Computed values

Task: estimate the LDA result for a sheet of B6C3Se2S (remark: doubtful).
Answer: electron affinity 4.01 eV